DFT results

DFT (r2SCAN) gives a Zn atom (bonded to 4 O; 3.36 Å from the defect) at an O vacancy holding one H (charge -1; as H on metal; the missing O was bonded to 4 Zn; nearest metals Zn at 1.7 Å, Zn at 1.8 Å, Zn at 1.9 Å, Zn at 2.1 Å and Zn at 3.2 Å) in amorphous ternary oxide containing indium and zinc in a mole ratio of 1 to 5 (remark: such values missed their lab check; a learned potential made the glass; it may ionize in a larger cell; metals trap two of the electrons, and in HSE06 such forms are almost never as stable as charge +1) a ⁶⁷Zn quadrupole coupling C_Q (eQV_zz/h) of 26.7 MHz and an electric field gradient asymmetry parameter of 0.44.
HSE06 on r²SCAN geometries gives a Zn atom (bonded to 4 O; 3.14 Å from the defect) at interstitial H (charge -1; as a hydroxyl; nearest metals Zn at 2.4 Å, Zn at 2.5 Å, Zn at 2.6 Å, Zn at 2.6 Å and Zn at 2.8 Å) in amorphous ternary oxide containing gallium and zinc in a mole ratio of 1 to 5 (remark: such values missed their lab check; a learned potential made the glass; it may ionize in a larger cell; metals trap two of the electrons, and in HSE06 such forms are almost never as stable as charge +1; includes a lasting rearrangement of the glass; the sign means little, as η is near 1) a ⁶⁷Zn quadrupole coupling C_Q (eQV_zz/h) of -15.9 MHz.
DFT (r2SCAN) gives a Zn atom (bonded to 4 O; 3.62 Å from the defect) at interstitial H (charge -1; as H on metal; nearest metals Zn at 1.6 Å, Ga at 2.9 Å, Zn at 3.0 Å, Zn at 3.2 Å and Ga at 3.4 Å) in amorphous ternary oxide containing gallium and zinc in a mole ratio of 1 to 2 (remark: such values missed their lab check; a learned potential made the glass; usually not the lowest form at this charge) a ⁶⁷Zn quadrupole coupling C_Q (eQV_zz/h) of 48.8 MHz and an electric field gradient asymmetry parameter of 0.24.
LAK on r²SCAN geometries predicts that a Zn atom (bonded to 4 O; 2.49 Å from the defect) at two interstitial H from a split H2 (charge 0; as one H on metal and a hydroxyl; the metals nearest to either H are Zn at 1.6 Å, Zn at 1.7 Å, Zn at 2.5 Å, Zn at 2.5 Å and In at 2.7 Å) in amorphous ternary oxide containing indium and zinc in a mole ratio of 1 to 3 (remark: such values missed their lab check; a learned potential made the glass; includes a lasting rearrangement of the glass) has a ⁶⁷Zn quadrupole coupling C_Q (eQV_zz/h) of -15.2 MHz.
HSE06 on r²SCAN geometries predicts that a Zn atom (bonded to 4 O; 2.55 Å from the defect) at an O vacancy holding two H (charge 0; as two H on metals; the missing O was bonded to 2 In and 2 Zn; nearest metals Zn at 1.9 Å, In at 2.4 Å, Zn at 2.6 Å, In at 2.8 Å and Zn at 3.0 Å) in amorphous ternary oxide containing indium and zinc in a mole ratio of 1 to 2 (remark: such values missed their lab check; a learned potential made the glass; the sign means little, as η is near 1) has a ⁶⁷Zn quadrupole coupling C_Q (eQV_zz/h) of -18.7 MHz.